Computed values

compound & case & theory & remark & log₁₀(k/s⁻¹) at 200 °C & log₁₀(k/s⁻¹) at 300 °C & log₁₀(k/s⁻¹) at 400 °C \\
\hline
H out-diffusion at the Ru(10-11) surface & 10.6×10¹⁴ H atoms/cm² adlayer (7 per cell), weakest-bound atom, others on the surface, most stable site 2.15–4.3 Å deep → most stable site ≤ 2.15 Å deep, no tunneling correction & r²SCAN+rVV10 + harmonic transition-state theory on rescaled rev-vdW-DF2 geometries and vibrations & not checked against measurements & 3.3 & 5.0 & 6.2 \\